Simulation summary

When YPd₃As₂ (space group P3̄m1) is calculated with r²SCAN, the average QTAIM charge of Y is 1.79 e, the average QTAIM charge of Pd is -0.26 e and the average QTAIM charge of As is -0.51 e.

When Zr₆PdZn (space group Pm3̄) is calculated with r²SCAN, the on-site magnetic moment m_Zr is 0.06 Bohr magnetons.

We ran r²SCAN on Ca₂LaZn₂In₂ (space group R3̄m) and found that its lightness (L*) is 77, its color coordinate a* is 0.00, its colour coordinate b* is 7 and its C* value in CIELAB color space is 7.

We ran r²SCAN on Ti3Ag2 (space group I4/mmm) and found that its 3d-projected electron count per Ti site in the occupied bands is 2.9, its E_F-referenced center of mass of the occupied Ti 3d partial DOS is -1.18 eV, its 4d-projected electron count per Ag site in the occupied bands is 9.7 and its E_F-referenced center of mass of the occupied Ag 4d partial DOS is -5.30 eV.

We ran r²SCAN on NbGaSb (space group P4/nmm) and found that its magnitude of C_Q(Ga) is 30.3 MHz, its highest zero-field quadrupole resonance frequency of the Ga nuclei is 15.2 MHz, its zz component of the Sb electric-field-gradient tensor in its principal axis system is 8.02 ×10²¹ V/m², its η of the EFG at Sb is 0.00, its magnitude of C_Q(Sb) is 105 MHz and its highest zero-field quadrupole resonance frequency of the Sb nuclei is 31.6 MHz.

When RaAmF₅ (space group C2/c) is calculated with r²SCAN (remark: One compound that might be among its lowest competing phases, Ra4Am3F17 (structure by analogy, space group P1, with 48 atoms in its primitive cell), went uncalculated, so the energy above the hull may be too low), the distance to the convex hull is 0.0 meV atom⁻¹.

When BaLaON (space group R3m) is calculated with r²SCAN, the bulk/shear modulus ratio is 4.88, the speed of sound (longitudinal) is 4.32 km s⁻¹, the shear wave velocity is 1.73 km s⁻¹, the average sound velocity is 1.96 km s⁻¹, the T_Debye is 216 K and the κ_min is 0.59 W/m·K.

We ran r²SCAN on VNi4Al (space group C2/m) and found that its shear modulus G is 80.8 GPa, its tensile modulus is 215 GPa, its Poisson coefficient is 0.33, its volumetric mass density is 7.73 g/cc, its bulk modulus (K) is 210 GPa and its universal anisotropic index is 2.4.

When Ga₂SnSb (space group I4̄2d) is calculated with r2SCAN+rVV10, the unscreened Drude plasma energy is 4.26 eV, the minimum unscreened plasma energy over polarizations is 4.09 eV, the lowest volume plasmon energy E_p is 13.93 eV, the α_s (opaque sample) is 54 %, the luminous transmittance T_lum for a 10 nm thin film is 51 % and the hyperbolic bandwidth is 0.00 eV.

We ran r2SCAN+rVV10 shifted to the HSE06 gap on C₁₀H₄O₄Pb (space group P1̄) and found that its direct absorption onset at α = 1 μm⁻¹ is 3.92 eV, its theoretical offset of the absorption onset above the band gap is 0.11 eV, its direct absorption onset at α = 10 μm⁻¹ is 4.13 eV, its direct absorption coefficient at 589 nm is 0.00 per μm and its ideal solar cell efficiency η (thickness L = 0.5 μm, direct absorption) is 0.1 %.

When K3Tl4AgCl8 (space group R-3m) is calculated with r2SCAN+rVV10, the average QTAIM charge of K is 0.84 e, the average QTAIM charge of Tl is 0.72 e, the average QTAIM charge of Ag is 0.63 e and the average QTAIM charge of Cl is -0.75 e.

We ran r²SCAN on PrAu₂Si₂ (space group I4/mmm) and found that its real part of the dielectric function at 633 nm is 3.5 and its dielectric loss factor ε″ at 633 nm wavelength is 18.